Calculated properties

r2SCAN gives an O vacancy capturing one H in amorphous In-Nb-O (In:Nb = 5:1) (site average) (remark: a learned potential made the glass; not checked against measurements) a min. single-hop energy barrier for hydroxyl formation from H bound to metal, charge state +1 of 1.29 eV and a minimum one-step diffusion barrier for H hopping between metal neighbors in the +1 charge state of 1.42 eV. HISS predicts that interstitial F in amorphous In-Zn oxide (In:Zn = 1:3) (mean over sites) (remark: a learned potential made the glass; not checked against measurements; a lower hop is often missed; one hop doesn't show how mobile it is) has a minimum single-hop activation energy for F migration, q = -1 of 0.81 eV.